With r²SCAN+D3(BJ)-ATM, we obtain for a B-on-C substitution (B_{C}) (next to 4 Hf and 2 Zr) in Zr2HfC3 (I4/mmm, tetragonal) (1 out of 15) a density of states within about 0.4 eV of the Fermi level of 0.173 states/eV per atom. Calculations on a neutral F interstitial in SrRhF6 (R-3m) (24-atom cell) with r2SCAN (remark: doubtful: the cells may differ in a second way, such as a distortion that only some of them made, so their differences needn't come from the stated change) yield a density of states within about 0.4 eV of the Fermi level of 0.181 states/eV per atom and a spin polarisation near the Fermi level of -73.19 %. With PBEsol, we obtain for PbPt10GeP2 (I4/mmm, tetragonal) a density of states within about 0.4 eV of the Fermi level of 0.418 states/eV per atom and a highest zone-centre vibration of the computed cell of 351.4 cm⁻¹. Calculations on a Zn-on-Pd substitution (Zn_{Pd}) in Cu5Pd (Cmmm, orthorhombic) (dopant: Zn, 25%) with HSE03 yield a density of states within about 0.4 eV of the Fermi level of 0.229 states/eV per atom. Calculations on Sb substituting for Pt in A15 V3Pt (Pm-3n) (1 in 8) with r²SCAN+SOC yield a density of states within about 0.4 eV of the Fermi level of 1.034 states/eV per atom. Calculations on fcc Cu with r2SCAN yield a density of states within about 0.4 eV of the Fermi level of 0.286 states/eV per atom. Calculations on a Lu-on-Au substitution (Lu_{Au}) in CuAu3 (Pm-3m, cubic) (1 out of 24) with r2SCAN yield a density of states within about 0.4 eV of the Fermi level of 0.304 states/eV per atom. Calculations on a Co-on-Rh substitution (Co_{Rh}) (site 2 of 3) in Rh3RuCa2Si4 (P-4m2, tetragonal) (1 out of 12) with r2SCAN yield a density of states within about 0.4 eV of the Fermi level of 0.376 states/eV per atom. With PBEsol, we obtain for a Se-on-S substitution (Se_{S}) (site 4 of 4) in InNb6S8 (P3, trigonal) (dopant: Se, 12.5%) a density of states within about 0.4 eV of the Fermi level of 0.361 states/eV per atom. Calculations on Pt4Mo5 (I4/mmm, tetragonal) with HSE06 yield a density of states within about 0.4 eV of the Fermi level of 0.636 states/eV per atom. Calculations on AlIr7 (Fm-3m, cubic) with r2SCAN yield a density of states within about 0.4 eV of the Fermi level of 0.747 states/eV per atom. Calculations on a neutral Fe-on-Ni antisite in FePtNi2 (I4/mmm) (32-atom cell) with PBEsol yield a density of states within about 0.4 eV of the Fermi level of 0.987 states/eV per atom, a spin polarisation near the Fermi level of -45.32 %, a net spin moment of the cell of 38.8 μB and a largest spin moment on one atom of 2.946 μB.